Simulation summary

gaseous ethylene (C2H4), C atom (bonded to 2 H and C; one of 2 alike), isolated gas-phase molecule by RPBE ΔSCF on r2SCAN+rVV10 geometries → EB(C 1s) (E_vac = 0, calibrated to one experimental line) 290.81 eV, C 1s core-level shift with respect to C bound to 4 H atoms in gaseous CH4 -0.03 eV